Simulation summary

scandium thiophosphate [P-1] | hybrid DFT (HSE06) | theoretical minimum direct energy gap 2.89 eV | theoretical Eg^SOC 2.73 eV
HfSn2F8 (hafnium tin fluoride) [C2/m] | hybrid DFT (HSE06) | theoretical minimum direct energy gap 5.38 eV | theoretical Eg^SOC 5.02 eV | theoretical smallest direct gap including spin–orbit coupling (SOC) 5.35 eV
LaZnPO [R-3m] | hybrid DFT (HSE06) | theoretical minimum direct energy gap 1.95 eV | theoretical Eg^SOC 1.93 eV [measured: LaZnPO (P4/nmm): band gap = 1.5 eV (approximate); LaZnPO (phase not stated): optical gap = 1.7 eV (direct allowed; weak absorption tail below 3 eV, assigned with bulk data and calculations, optical absorption)]
HgGeI2 [R3m] | r2SCAN+rVV10 | theoretical minimum direct energy gap 2.00 eV | theoretical Eg^SOC 1.87 eV
Sr5Sb2O2 [Ima2] | r2SCAN+rVV10 | theoretical minimum direct energy gap 1.76 eV | theoretical Eg^SOC 1.54 eV
K2SrNpSe4 (potassium strontium neptunium selenide) [P2/m] | hybrid DFT (HSE06) | theoretical minimum direct energy gap 2.16 eV
RaSrCuO3 (radium strontium copper oxide) [C2/m] | hybrid DFT (HSE06) | theoretical minimum direct energy gap 3.17 eV | theoretical Eg^SOC 2.64 eV
Mo3SeBr7 [P3m1] | hybrid DFT (HSE06) | theoretical minimum direct energy gap 2.68 eV
Cs2TlCa2Cl7 (cesium thallium calcium chloride) [I4/mmm] | hybrid DFT (HSE06) | theoretical minimum direct energy gap 5.92 eV | theoretical Eg^SOC 5.34 eV | theoretical smallest direct gap including spin–orbit coupling (SOC) 5.34 eV
NaLiGeF6 [P312] | hybrid DFT (HSE06) | theoretical minimum direct energy gap 9.04 eV | theoretical Eg^SOC 8.89 eV
ordered Ge0.5Si0.5 [P-3m1] | hybrid DFT (HSE06) | theoretical minimum direct energy gap 0.76 eV | theoretical Eg^SOC 0.66 eV [measured: Ge0.5Si0.5 (alloy, amorphous): optical gap = 1.45 eV (film, hydrogenated a-Si,Ge:H, about 50 at.% Ge, glow discharge, Tauc plot)]
NaOsCl6 (sodium osmium chloride) [R-3] | hybrid DFT (HSE06) | theoretical minimum direct energy gap 2.12 eV
Na3FeH7 (sodium iron hydride) [P4_2/mnm] | hybrid DFT (HSE06) | theoretical minimum direct energy gap 3.88 eV | theoretical Eg^SOC 3.88 eV
SrEuCu2S2F2 [P4mm] | DFT (r2SCAN) | theoretical minimum direct energy gap 0.50 eV
K4Nb2O7 [C2/m] | hybrid DFT (HSE06) | theoretical minimum direct energy gap 5.53 eV | theoretical Eg^SOC 5.53 eV
LaRhO3 [Cmcm] | hybrid DFT (HSE06) | theoretical minimum direct energy gap 2.50 eV | theoretical Eg^SOC 2.50 eV [measured: LaRhO3 (Pnma): band gap = 1.6 eV, band gap = 1.35 eV]
RbIn3Cr2O8(OH)6 [R-3m] | hybrid DFT (HSE06) | theoretical minimum direct energy gap 4.11 eV | theoretical Eg^SOC 4.08 eV
TlLuMnSe3 (thallium lutetium manganese selenide) [Cmcm] | hybrid DFT (HSE06) | theoretical minimum direct energy gap 2.60 eV | theoretical Eg^SOC 2.35 eV
C36H36Fe2O2S2Sn [P1] | hybrid DFT (HSE06) | theoretical minimum direct energy gap 4.37 eV | theoretical Eg^SOC 4.33 eV | theoretical smallest direct gap including spin–orbit coupling (SOC) 4.33 eV
praseodymium bromide [P6_3/m] | hybrid DFT (HSE06) (remark: 4f levels left out) | theoretical minimum direct energy gap 4.50 eV
barium americate [C2/c] | hybrid DFT (HSE06) | theoretical minimum direct energy gap 2.68 eV
AgCrTiS4 [P2/m] | hybrid DFT (HSE06) | theoretical minimum direct energy gap 0.70 eV
La2Ga4O9 [Pbam] | hybrid DFT (HSE06) | theoretical minimum direct energy gap 4.53 eV | theoretical Eg^SOC 4.51 eV
Fr2PuF6 (francium plutonium fluoride) [P-3m1] | hybrid DFT (HSE06) | theoretical minimum direct energy gap 3.98 eV